Simulation summary

With rev-vdW-DF2, we obtain for the reaction Pt(Cp)* + H* → Pt* + CpH* on Si-terminated PtSi(011) (axes b < a < c) (remark: this method puts whole depositions too far uphill) a ΔrE for separately adsorbed species of 0.10 eV.

With HSE06-D3(BJ)//r2SCAN+rVV10, we obtain for the reaction [C4H9S]* + HfCp2Cl2 → Cl* + [C4H9S]Hf(C5H5)2Cl (HfCp2Cl2 = dichlorobis(cyclopentadienyl)hafnium) at a full inhibitor layer of butanethiol (bound by BuSH + OH* → C4H9S* + H2O; 3.3 per nm²), less one molecule per cell, on amorphous HfO₂ surface with an OH density of 6.7 nm⁻² (1.19 nm² periodic slab model) (remark: not checked against measurements; one patch of a glass that a learned potential made) an energy of the separated products relative to the separated reactants of 0.71 eV.

Calculations on the reaction Ti(N(CH3)2)3(NH2)(Cp)* + H* → Ti(N(CH3)2)2(NH2)(Cp)* + HN(CH3)2* on N/Ti-terminated TiN(100) with rev-vdW-DF2 (remark: this method puts whole depositions too far uphill) yield a ΔrE for separately adsorbed species of -1.88 eV.

With rev-vdW-DF2//r2SCAN+rVV10, we obtain for the reaction MoO2Cl2 → MoO2Cl* + Cl* at a full inhibitor layer of chlorotrimethylsilane (bound by SiMe3Cl → SiC3H9* + Cl*; 2.0 per nm²) on clean molybdenum (110) surface (1.54 nm² periodic slab model) (remark: not checked against measurements; the inhibitors move aside, over an unknown barrier) a reaction energy to the adsorbed products, relative to the separated reactants of -3.91 eV.

With optB88-vdW//rev-vdW-DF2, we obtain for the reaction Si(CH3)3(OC(CH3)(CHC(CH3)(O)))* → acac* + Si(CH3)3* on Ir(111) (acac: acetylacetonate) (remark: not checked against measurements) a ΔrE for separately adsorbed species of 0.04 eV.

Calculations on the reaction [C8H18O3P]* + Ru(tmm)(CO)3 → [C8H18O3P]Ru(tmm)(CO)2* + CO (Ru(tmm)(CO)3 = tricarbonyl(trimethylenemethane)ruthenium) at a full inhibitor layer of octylphosphonic acid (bound by OctPO3H2 + OH* → PC8H18O3* + H2O; 0.7 per nm²) on methylated amorphous SiO2 (a model of SiOCH), with 2.8 Si-CH3 and 1.4 OH per nm² (1.45 nm² cell) with rev-vdW-DF2//r2SCAN+rVV10 (remark: not checked against measurements; one patch of a glass that a learned potential made; the separated products may be too high; the slab may have a lower form) yield an energy of the separated products relative to the separated reactants of 1.25 eV.

Calculations on the reaction CH3C(O)CC(CH3)O* → CH3C(C)O* + CH3CO* on Ru/Si-terminated CsCl-type RuSi(110) with r2SCAN+rVV10//rev-vdW-DF2 (remark: not checked against measurements) yield a ΔrE for separately adsorbed species of 0.52 eV.

Calculations on the dissociation step *C₂H₅ → *CH₃ + *CH₂ on the (101̄1) facet of Ru with r2SCAN+rVV10//rev-vdW-DF2 (remark: not checked against measurements) yield a ΔrE for separately adsorbed species of -0.63 eV.